DFT results

crystal  space group  system  method  remark  result  experiment
Ga1 N1 Ti2  R-3m  -  hybrid DFT (HSE06)  -  density of states within about 0.2 eV of the Fermi level 0.294 states/eV per atom; mean Fermi velocity 4.350 10⁵ m/s; shear modulus (Hill average) 115.3 GPa; Young's modulus (Hill average) 283.6 GPa; elastic constant C11 359.9 GPa; elastic constant C12 78.55 GPa  -
Ba1 O6 Pt1 Te1  P312  -  DFT (PBEsol)  -  energy of formation -1.5 eV/atom  -
Bi1 O2  C2/c  +3% biaxial strain in the (001) plane, other dimensions held  DFT (PBEsol)  doubtful  hole mass (harmonic mean over directions) 1.894 m_e  -
Co3 Cr2 Sn2  R3m  -  CHGNet 0.3.0 (machine-learned potential)  -  volume 15 Å³/atom  -
Ir5 Pd1  P4/mmm  -  DFT (r2SCAN)  -  elastic constant C33 503.9 GPa; elastic constant C44 204.2 GPa; Poisson's ratio (Hill average) 0.264; longitudinal speed of sound in a polycrystal 5.303 km/s; transverse speed of sound in a polycrystal 3.002 km/s; elastic Debye temperature 409.3 K  -
rock-salt ZnO  Fm-3m  -1.5% uniaxial strain along [111], other dimensions held  mBJ  -  mean electron mass 0.30 m_e  unstrained ZnO (P63mc): electron mass = 0.27 m_e (mean value)
Be2SnPbSb4  I-4  -  optPBE-vdW  -  volume 30 Å³/atom  -
Li1 O2 Ta1  P63/mmc  -  AM05  -  calculated smallest direct gap 1.937 eV  -
Fe5 Pd2 Pt2  C2/m  -  DFT (PBEsol)  -  density of states within about 0.2 eV of the Fermi level 0.894 states/eV per atom; spin polarisation near the Fermi level -51.41 %; largest spin moment on one atom 2.775 μB  -
Be1 Ga2 N4 Si1  I-42m  -  hybrid DFT (HSE06)  -  volume 10 Å³/atom  -
RbVS2  R-3m  -  TASK  -  net moment 0.5 μB/atom  -
Ni7Cu2  P-62m  -  EAM (force field)  without LO-TO splitting  top optical phonon 288 cm-1  -
Cs2 Hg1 K2 Sb2  R-3m  -  DFT (r2SCAN)  -  volume 51 Å³/atom  -
Co2 Ga2 Ir1 Ni3  P-4m2  -  DFT (PBEsol)  -  energy of formation -0.2 eV/atom  -
Cs1 N4 Rb1 V2  F-43m  -1.2% biaxial strain in the (001) plane  HSE12  -  calculated smallest direct gap 1.546 eV  -
Ge3 Hf1  Cmcm  -  DFT (r2SCAN)  -  calculated band gap 0.0 eV  -